Calculated properties

PET-OMat-S (machine-learned potential) predicts that W6CdSiSe6 in No. 174 has a frequency of the lowest Γ-point optical mode (negative values denote imaginary frequencies) of -69.92 1/cm.